Calculated properties

Crystal, Space group, Theory, r2SCAN starting-point direct band gap [eV]
tetragonal Si2BP, No. 122, r2SCAN, 0.55